Simulation summary

Task: estimate the r²SCAN+rVV10 result for IrTaNbO7 (P2_1/c).
Answer: formation enthalpy -2.40 eV per atom

Task: estimate the r²SCAN result for CrTi2N3 (Immm).
Answer: formation enthalpy -1.55 eV per atom